Calculated properties

monoclinic NaCaAlPO5HF2 (P21/m); DFT-r2SCAN; modulus of elasticity in shear: 40 GPa; Young's modulus (Y): 101 GPa
rhombohedral intermetallic Fe4RhAl2 (R-3m); DFT-r2SCAN; theoretical band gap: 0.00 eV
cubic intermetallic Y31ZrAg32 (Im-3m); DFT-r2SCAN; formation energy per atom: -0.31 eV per atom
tetragonal ordered In2Sn0.125Ge0.875Te4 (I-4); HSEsol; theoretical minimum direct band gap: 0.90 eV; mass density: 5.50 g cm⁻³; decomposition energy ΔE_d (compound minus competing phases): 100 meV/atom
Ge3TeSe2 (P-3m1); r²SCAN+rVV10; mean atomic volume: 25.2 Å³ per atom
Pt6CuSn (Fm-3m); MS2; mean atomic volume: 15.1 Å³ per atom
cubic TiV2O7 (titanium vanadium oxide) (Pa-3); r²SCANh; mean atomic volume: 15.6 Å³ per atom
cubic TiTa3C4 (titanium tantalum carbide) (Pm-3m); DFT-r2SCAN; modulus of elasticity in shear: 235 GPa; Young's modulus (Y): 568 GPa
tetragonal Ba2Ti2O5 (barium titanium oxide) (P4/mmm); DFT-r2SCAN; net magnetic moment μ: 0.00 μ_B/atom
orthorhombic BaY2NiO5 (barium yttrium nickel oxide) (Immm); DFT-r2SCAN; formation energy per atom: -3.06 eV per atom
tetragonal Na2ThCl6 (sodium thorium chloride) (P42/mnm); DD-r²SCANH with spin-orbit coupling; DD-r²SCANH E_g(min. direct) − E_g(fundamental): 0.00 eV
YPt8P2 (C2/m), (111) surface; DFT-r2SCAN; work function φ: 4.75 eV
monoclinic Zn3Al2S6 (zinc aluminum sulfide) (C2); DFT-HSE06; formation energy per atom: -1.08 eV per atom
cubic CaF2 (calcium fluoride) (Fm-3m); DFT-HSE06; net magnetic moment μ: 0.00 μ_B/atom
monoclinic Bi5Zr2O12 (bismuth zirconium oxide) (C2/m), (10-1)-oriented surface; r²SCAN+rVV10; surface energy γ: 0.48 J m⁻²
Ti4TaN4 (I4/m), (001) surface; the study of adsorption in BEEF-vdW (on RPBE's structures); BEEF-vdW ensemble uncertainty in the O adsorption energy: 0.38 eV